First-principles data

Compound	Space group	Case	Functional	Remark	Result
RaGe	P2$_{1}$2$_{1}$2$_{1}$, no. 19	-	r2SCAN	-	formation energy per atom -0.51 eV atom⁻¹
GaAc$_{2}$N$_{3}$	C2/c, no. 15	-	r2SCAN	-	average volume per atom 17.0 Å^3/atom
Cs2TeSe3	P21/c	-	r²SCAN+rVV10	-	bulk modulus B 12 GPa
Rh$_{3}$Ni$_{3}$GeAs$_{3}$	P$\bar{6}$m2, no. 187	-	r2SCAN	-	magnetization M 0.00 μ_B/atom
BeCd$_{2}$O$_{3}$	Cmc2$_{1}$, no. 36	-	G0W0 from r²SCAN (with r²SCAN's spin-orbit coupling added)	-	smallest direct bandgap in single-shot GW (G₀W₀) with spin–orbit effects 2.67 eV; theoretical E$_{g}$,dir − E$_{g}$ (G0W0+SOC) 0.28 eV
Sc2Pt2SnSb	P-4m2	-	r2SCAN	-	theoretical E$_{g}$ 0.00 eV
TaMo2Sn	P4/nmm	no spin	r2SCAN	-	average volume per atom 17.6 Å^3/atom
CoBa$_{2}$KN$_{3}$	P2$_{1}$/m, no. 11	-	r2SCAN	-	maximum local magnetic moment 1.38 μB; μ$_{0M}$ 0.00 T; abs((N_↑ − N_↓)/(N_↑ + N_↓)) at E$_{F}$ 0.00 %; energy gain of the FM state over the most stable alternative spin configuration -47.2 meV per magnetic atom
Pb$_{2}$Nb$_{4}$Ta$_{19}$	P4/mmm, no. 123	-	r2SCAN	-	modulus of elasticity in shear 50 GPa; Young's modulus E 136 GPa
Ba$_{6}$Ga$_{12}$O$_{25}$	C2, no. 5	-	r2SCAN	-	magnetization M 0.00 μ_B/atom
(10$\bar{1}$0)-oriented In$_{2}$Pd$_{6}$B surface	P6$_{3}$mc, no. 186	-	PBEsol	-	surface energy σ 1.61 J/m2
HgAg$_{2}$SiTe$_{2}$Se$_{2}$	C2, no. 5	-	HSE06	-	theoretical smallest direct gap 1.01 eV
Cd$_{4}$Ca$_{13}$O$_{17}$	P4/mmm, no. 123	ion: Cu, by: interstitial, directions: 1	a search for hops corrected in HSE06 (with a learned potential, which alone relaxed some or all structures)	here with no correction for the supercell's size	copper interstitial migration energy along the most favorable pathway (HSE06) 3.09 eV
In$_{15}$CdAg$_{16}$Se$_{16}$S$_{15}$At	P1, no. 1	-	HSEsol	-	average volume per atom 25.8 Å^3/atom
AuNbTa	P4/nmm, no. 129	-	PBEsol	-	magnetization M 0.00 μ_B/atom
(110)-oriented Ni$_{2}$Pr$_{2}$Li surface	P4/mbm, no. 127	-	RPBE	-	RPBE adsorption energy of H -0.49 eV; energy of adsorption of NH (GGA-RPBE) -0.75 eV; RPBE-calculated ΔE$_{ads}$(H) − ΔE$_{ads}$(NH) 0.26 eV
Rb$_{2}$O$_{2}$	Immm, no. 71	-	r2SCAN	-	modulus of elasticity in shear 11 GPa; Young's modulus E 29 GPa
Ti$_{5}$K$_{9}$ON$_{9}$	Ima2, no. 46	-	r²SCANh	-	magnetization M 0.00 μ_B/atom
(0001)-oriented AlCoFe$_{3}$Si$_{3}$ surface	R3, no. 146	-	r2SCAN	-	surface energy σ 2.36 J/m2
BeMgTe$_{2}$	I$\bar{4}$2d, no. 122	-	a search for surface states (r²SCAN+rVV10)	may differ on a face or cut of like energy	theoretical total in-gap energy width of surface states 0.00 eV; theoretical extension of filled surface states into the gap from the valence band edge 0.00 eV; theoretical extension of empty surface states into the gap from the conduction band edge 0.00 eV
TaCuF$_{6}$	R$\bar{3}$, no. 148	-	r2SCAN	-	formation energy per atom -2.91 eV atom⁻¹
Sn$_{2}$Pd$_{2}$IrOsHf$_{4}$AsTe	R3m, no. 160	He interstitial	r2SCAN	-	binding energy (BE) of one additional He atom -0.94 eV; relaxation volume of one He interstitial 2.2 Å3; M$_{tot}$(host cell + one He atom) − M$_{tot}$(host cell) 0.00 μB
Be13C5N2	Pnnm	neutral N vacancy	r2SCAN	-	change in total cell magnetization due to one vacancy 0.00 μB
Ti$_{16}$C$_{5}$N$_{3}$	Cm, no. 8	-	r2SCAN	-	theoretical E$_{g}$ 0.00 eV